Formula & Space group & System & Functional & Remark & Result & experimental value \\
\hline
GeP₂ & Pa3̄ & 16 GPa & MACE-MPA-0 (machine-learned potential) & - & lowest Γ-point phonon frequency excluding acoustic modes (imaginary reported as negative) 103.5 cm⁻¹ & - \\
Hg₃S₂Te & Imm2 & - & DFT (PBEsol) & - & lowest Γ-point phonon frequency excluding acoustic modes (imaginary reported as negative) 20.62 cm⁻¹ & - \\
Ba₃SiO & Imma & 3 GPa & DFT (r2SCAN) & - & lowest Γ-point phonon frequency excluding acoustic modes (imaginary reported as negative) 10.63 cm⁻¹ & - \\
intermetallic NbPtAg₄ & F4̄3m & lattice fixed to that of NbPtCu₄ & DFT (r2SCAN) & - & lowest Γ-point phonon frequency excluding acoustic modes (imaginary reported as negative) -73.67 cm⁻¹ & - \\
Hg2Zn3SSe4 & R3m & +3.6% biaxial strain in the (11-20) plane & DFT (PBEsol) & - & lowest Γ-point phonon frequency excluding acoustic modes (imaginary reported as negative) 22.51 cm⁻¹ & - \\
NaHf₂N₃ (sodium hafnium nitride) & P3̄m1 & ε_biax = -0.5% in the (0001) plane & DFT (PBEsol) & - & lowest Γ-point phonon frequency excluding acoustic modes (imaginary reported as negative) 72.74 cm⁻¹ & - \\
ZrGe (zirconium germanide) & Cmcm & ε_biax = -3% in the (001) plane & HSE12 & - & lowest Γ-point phonon frequency excluding acoustic modes (imaginary reported as negative) 107.2 cm⁻¹ & - \\
CdSnZn₂Te₄ (cadmium tin zinc telluride) & I4̄ & uniaxially strained by -1.5% along [001] & hybrid DFT (HSE06) & - & lowest Γ-point phonon frequency excluding acoustic modes (imaginary reported as negative) 32.44 cm⁻¹ & - \\
RbTaO₃ (rubidium tantalum oxide) & R3̄ & - & MACE-MPA-0 (machine-learned potential) & - & lowest Γ-point phonon frequency excluding acoustic modes (imaginary reported as negative) 71.31 cm⁻¹ & - \\
RuPtO4 & Cmmm & +1.2% biaxial strain in the (001) plane & HISS & doubtful: the run may have ended in a false, metastable or unconverged electronic or spin state & lowest Γ-point phonon frequency excluding acoustic modes (imaginary reported as negative) -940.7 cm⁻¹ & - \\
CV₂ & P3̄m1 & uniaxially strained by +2% along [0001] & DFT (PBEsol) & - & lowest Γ-point phonon frequency excluding acoustic modes (imaginary reported as negative) 224.7 cm⁻¹ & - \\
Ti₂AuC MAX phase & - & - & PET-OMAD-S (machine-learned potential) & - & lowest Γ-point phonon frequency excluding acoustic modes (imaginary reported as negative) 55.59 cm⁻¹ & - \\
ZrSiO4 & I41/amd & - & DFT (r2SCAN) & - & lowest Γ-point phonon frequency excluding acoustic modes (imaginary reported as negative) 139.2 cm⁻¹; κl,avg (300 K) 22.19 W m-1 K-1; κ_lat ⊥ c at 300 K 21.11 W m-1 K-1; c-axis lattice thermal conductivity at 300 K 24.34 W m-1 K-1; average lattice thermal conductivity of the isotopically pure crystal at 300 K 22.63 W m-1 K-1 & thermal conductivity = 5.02 W/(m K) (zircon, ceramic, 298 K), thermal conductivity = 0.0401 W/(cm K) (zircon, single crystal, in the basal plane, 318.7 K, natural crystal with some impurity), thermal conductivity = 0.0392 W/(cm K), or 3.92 W/(m K) (zircon, single crystal, along c, 318.8 K, natural crystal with some impurity) \\
RbK₃Zn₂As₂H₂ & Pm & uniaxially strained by -2.4% along [001] & DFT (r2SCAN) & - & lowest Γ-point phonon frequency excluding acoustic modes (imaginary reported as negative) 49.51 cm⁻¹; average electronic part of the relative permittivity 5.205; n_avg (long-wavelength limit, mean over directions) 2.281 & - \\
intermetallic ScIr₂Ga & Fm3̄m & ε_biax = +1% in the (110) plane & SevenNet-l3i5 (machine-learned potential) & - & lowest Γ-point phonon frequency excluding acoustic modes (imaginary reported as negative) 102.8 cm⁻¹ & - \\
LiNa2CuO2 & I4/mmm & - & PET-MAD-S 1.6+D3(BJ) (machine-learned potential) & - & lowest Γ-point phonon frequency excluding acoustic modes (imaginary reported as negative) 172.1 cm⁻¹; κl,avg (300 K) 8.504 W m-1 K-1; κ_lat ⊥ c at 300 K 4.635 W m-1 K-1; c-axis lattice thermal conductivity at 300 K 16.24 W m-1 K-1; average lattice thermal conductivity of the isotopically pure crystal at 300 K 8.607 W m-1 K-1 & - \\